InGaZnO₄ with an amorphous structure, O atom (neighbours Ga at 1.96 Å (which has 5 O), Zn at 1.96 Å (4 O), Ga at 2.02 Å (5 O), Zn at 2.09 Å (5 O)), melt-quench model no. 6, without defects, 1 eV smearing, energy calibration from the experimental ZnO peak position / r2SCAN with half a core hole (remark: such values missed their lab check; a learned potential made the glass) / onset energy of the oxygen K-edge NEXAFS spectrum at the 0.25 Mb level 532.40 eV / O K-edge XAS centroid (528–548 eV) 539.11 eV / E_peak (O K-edge XAS, peak 1 of 3) 535.3 eV / O K-edge absorption peak energy (2nd of 3 peaks) 539.3 eV / hν at O K-edge XAS peak 3 of 3 547.1 eV
non-crystalline In–Ga–Zn oxide with [In]:[Ga]:[Zn] = 1:3:6, mean spectrum of 8 random O atoms, melt-quench model no. 4, without defects, 1 eV smearing, energy calibration from the experimental ZnO peak position / r2SCAN with a full core hole (remark: such values missed their lab check; a learned potential made the glass) / onset energy of the oxygen K-edge NEXAFS spectrum at the 0.25 Mb level 532.19 eV / O K-edge XAS centroid (528–548 eV) 538.58 eV / O K-edge NEXAFS peak energy (sole peak) 535.4 eV